compound & symmetry & case & functional & remark & isotropic ¹⁷O hyperfine coupling a [MHz] & axial ¹⁷O hyperfine coupling b (A∥ = a + 2b) [MHz] \\
\hline
cubic Y2O3 & Ia-3 & N on O's site next to N on O's site, charge +1, spin 1/2, about C2 symmetry, nucleus: O with 4 Y at 2.23 to 2.35 Å, 3.52 Å from the atom with the most spin, mean of 2 alike & r²SCAN on HSE06 geometries & in a test radical the isotropic part was over 25% off the all-electron value & -0.35 & -0.30 \\